DFT results

## LiGa3SnP4 in P3m1, #156
r²SCAN+rVV10 results
highest principal lattice thermal conductivity (LTC) at 300 K from an r2SCAN phonon BTE calculation: 14.34 W/mK

## AgZn2AlO4 in I-42m, #121
r²SCAN results
highest principal lattice thermal conductivity (LTC) at 300 K from an r2SCAN phonon BTE calculation: 4.49 W/mK

## GeSiO4 in Cmmm, temperature: 300
r²SCAN results
highest principal lattice thermal conductivity (LTC) at 300 K from an r2SCAN phonon BTE calculation: 68.69 W/mK
mean κ_lat at 300 K with no phonon–isotope scattering (r2SCAN phonon BTE): 55.05 W/mK
r2SCAN BTE 4ph share of heat-carrying phonon scattering at T = 300 K: 2.2 %
phonon MFP at 50% of cumulative κ_L at 300 K from the Boltzmann transport equation with r2SCAN: 64.0 nm
lattice thermal conductivity κ_a at 300 K from r2SCAN BTE calculations: 48.35 W/mK
r2SCAN lattice thermal conductivity κ_L in the b direction at 300 K from the phonon Boltzmann equation: 40.88 W/mK

## CsNaSn2Sb2 in R-3m, #166
r²SCAN+rVV10 results
highest principal lattice thermal conductivity (LTC) at 300 K from an r2SCAN phonon BTE calculation: 1.18 W/mK

## tetrarooseveltite (BiAsO4), temperature: 300
r²SCAN results
highest principal lattice thermal conductivity (LTC) at 300 K from an r2SCAN phonon BTE calculation: 2.91 W/mK
mean κ_lat at 300 K with no phonon–isotope scattering (r2SCAN phonon BTE): 2.61 W/mK
r2SCAN BTE 4ph share of heat-carrying phonon scattering at T = 300 K: 8.8 %
phonon MFP at 50% of cumulative κ_L at 300 K from the Boltzmann transport equation with r2SCAN: 5.1 nm
lattice thermal conductivity κ_a at 300 K from r2SCAN BTE calculations: 2.91 W/mK
r2SCAN lattice thermal conductivity κ_L in the b direction at 300 K from the phonon Boltzmann equation: 2.91 W/mK

## Al4GeSe3S in P1, temperature: 300
r²SCAN+rVV10 results
highest principal lattice thermal conductivity (LTC) at 300 K from an r2SCAN phonon BTE calculation: 15.77 W/mK
mean κ_lat at 300 K with no phonon–isotope scattering (r2SCAN phonon BTE): 15.19 W/mK
r2SCAN BTE 4ph share of heat-carrying phonon scattering at T = 300 K: 6.3 %
phonon MFP at 50% of cumulative κ_L at 300 K from the Boltzmann transport equation with r2SCAN: 186.9 nm
lattice thermal conductivity κ_a at 300 K from r2SCAN BTE calculations: 14.46 W/mK
r2SCAN lattice thermal conductivity κ_L in the b direction at 300 K from the phonon Boltzmann equation: 15.64 W/mK

## HgAl2GeAs4 in I-42m, #121, temperature: 300, grain: 50
r²SCAN+rVV10 results
highest principal lattice thermal conductivity (LTC) at 300 K from an r2SCAN phonon BTE calculation: 6.76 W/mK
mean κ_lat at 300 K with no phonon–isotope scattering (r2SCAN phonon BTE): 6.36 W/mK
r2SCAN BTE 4ph share of heat-carrying phonon scattering at T = 300 K: 18.0 %
phonon MFP at 50% of cumulative κ_L at 300 K from the Boltzmann transport equation with r2SCAN: 63.2 nm
lattice thermal conductivity κ_a at 300 K from r2SCAN BTE calculations: 6.76 W/mK
r2SCAN lattice thermal conductivity κ_L in the b direction at 300 K from the phonon Boltzmann equation: 6.76 W/mK

## ordered Ga0.25Al0.75As in P-43m, #215, temperature: 300
r²SCAN results
highest principal lattice thermal conductivity (LTC) at 300 K from an r2SCAN phonon BTE calculation: 48.66 W/mK
mean κ_lat at 300 K with no phonon–isotope scattering (r2SCAN phonon BTE): 49.46 W/mK
r2SCAN BTE 4ph share of heat-carrying phonon scattering at T = 300 K: 11.1 %
phonon MFP at 50% of cumulative κ_L at 300 K from the Boltzmann transport equation with r2SCAN: 296.0 nm
lattice thermal conductivity κ_a at 300 K from r2SCAN BTE calculations: 48.66 W/mK
r2SCAN lattice thermal conductivity κ_L in the b direction at 300 K from the phonon Boltzmann equation: 48.66 W/mK